First-principles data

formula & symmetry & system & functional & remark & result \\
\hline
Sc2GeTe4 & C2/m & As on Ge's site & r2SCAN+rVV10 with HSE06 band edges & further charges may be stable & zero phonon line (hole capture at charge -1) 0.48 eV; relaxation energy (hole capture at charge -1) 0.20 eV; mean phonon energy (hole capture at charge -1) 25 meV; lower bound on the Huang Rhys factor (hole capture at charge -1) 7.9; classical barrier to nonradiative capture (hole capture at charge -1) 0.10 eV; emission peak if radiative (hole capture at charge -1) 0.29 eV \\
Rb3Cr(OH)6 & R-3c & (01-12) surface, ending in half a plane of Rb over H & r2SCAN+U & - & moment within spheres of topmost atoms (Cr) 2.48 μB \\
AlGa7Sb8(100) surface & No. 216 & outermost layer half a plane of Ga, subsurface 4 Sb, from the bulk band edges & HSE06 hybrid DFT & - & ionization potential 4.61 eV \\
TiZn2O4(110) surface & No. 74 & outermost layer half a plane of Zn, subsurface ZnTiO4, from the bulk band edges & r2SCAN meta-GGA & - & electron affinity 4.10 eV \\
Be2MgN2(10-11) surface & No. 164 & outermost layer Be, subsurface N & r2SCAN meta-GGA & - & empty surface states below conduction bottom 1.66 eV; tensile surface stress averaged over directions 3.0 N/m \\
InLa3O3(010) surface & No. 12 & outermost layer InLa3O3, subsurface InLa3O3 & r2SCAN meta-GGA & - & surface energy 0.89 J/m² \\
TaS3 & No. 11 & - & r2SCAN+rVV10 & - & exfoliation energy 23.6 meV/Å²; exfoliation energy 57 meV/atom; layer ionisation energy 6.05 eV \\
Ca3BN3 & P4/mmm & interstitial N & r2SCAN with HSE06 band edges & - & transition level above valence band (+1/0) 0.48 eV; transition level below conduction band (+1/0) 0.85 eV; transition level above valence band (0/-1) 0.70 eV; transition level below conduction band (0/-1) 0.62 eV; transition level above valence band (-1/-2) 0.98 eV; transition level below conduction band (-1/-2) 0.34 eV \\
Mn4Sb3As & P-6m2 & - & r2SCAN meta-GGA & - & magnetisation 1.06 T; spin polarisation at Fermi level 8 % \\
ZnB2F8(010) surface & No. 15 & outermost layer 2 F, subsurface 2 B (out of B2F4), 4 F (out of B2F4), 2 F and Zn, from the bulk band edges & r2SCAN+rVV10 & - & ionization potential 10.91 eV \\
AlInAg2Se4(110) surface & No. 82 & outermost layer Se, subsurface AgIn, from the bulk band edges & HSE06 hybrid DFT & - & ionization potential 6.17 eV \\
NbSr5N5 & No. 57 & strontium vacancy diffusion, ion charge: 2, path: the easiest that leads in all three directions & r2SCAN on a learned potential's paths & - & migration barrier in all three directions 1.28 eV \\
GaCa6N5 & No. 193 & V_{Ga} defect & r2SCAN with HSE06 band edges & - & transition level above valence band (+3/+2) 1.17 eV; transition level below conduction band (+3/+2) 0.46 eV \\
Y2SrSi3O10 & No. 2 & F_{O} defect, Wyck. 2i, x/a = 0.03, y/b = 0.71, z/c = 0.04 & r2SCAN with HSE06 band edges & - & transition level above valence band (+1/-1) 5.48 eV; transition level below conduction band (+1/-1) 1.34 eV \\
CaGe(BO3)2 & R-3 & O vacancy & r2SCAN with HSE06 band edges & - & transition level above valence band (+2/0) 3.66 eV; transition level below conduction band (+2/0) 3.04 eV; transition level above valence band (0/-1) 5.83 eV; transition level below conduction band (0/-1) 0.87 eV; transition level above valence band (-1/-2) 5.95 eV; transition level below conduction band (-1/-2) 0.76 eV \\
Co0.254Rh0.746 & Fm-3m & random alloy & r2SCAN meta-GGA & - & volume 13.2 Å³ per atom \\
Au2Se3O10 & No. 36 & Co_{Au} defect & r2SCAN+rVV10 with HSE06 band edges & - & unpaired electrons (charge +1) 3; unpaired electrons (charge 0) 2; unpaired electrons (charge -1) 3 \\
VZnAgO4 & No. 82 & self-trapped hole (STH) & r2SCAN meta-GGA & - & trapping energy 0.53 eV; level above valence band 1.10 eV; distortion energy 0.57 eV; hopping barrier 0.17 eV \\
wurtzite HgSe & P63mc & (11-20) surface, ending in HgSe over HgSe & r2SCAN+rVV10 & - & surface energy 0.27 J/m² \\
BAs & No. 216 & aluminum diffusing interstitially, zinc-blende, +1 charge state & HSE06 hybrid DFT & In r2SCAN a form with the displaced host atom further from the guest, or the host further rearranged, lies up to 0.7 eV below the lowest compact form & migration barrier (in all three dimensions) 0.79 eV \\
SnF2 & No. 12 & - & HSE06 hybrid DFT & - & calculated layer band gap 5.39 eV \\
BaCa2Sb2 & P-3m1 & (10-11) surface, ending in Ca over Sb & r2SCAN+rVV10 & - & surface energy 0.51 J/m² \\
AlZnLa3S7 & No. 173 & In_{Zn} defect & HSE06 hybrid DFT & - & transition level above valence band (+1/0) 2.30 eV; transition level below conduction band (+1/0) 1.01 eV; transition level above valence band (0/-1) 2.34 eV; transition level below conduction band (0/-1) 0.97 eV \\
monoclinic HfO2 & No. 14 & F_{O}–Nb_{Hf} center & HSE06 hybrid DFT & - & binding energy (positive if they attract) (F_O(+1) + Nb_Hf(+1) → F_O–Nb_Hf(+2)) -0.34 eV; binding energy (positive if they attract) (F_O(+1) + Nb_Hf(0) → F_O–Nb_Hf(+1)) 0.02 eV; binding energy (positive if they attract) (F_O(+1) + Nb_Hf(-1) → F_O–Nb_Hf(0)) 0.45 eV \\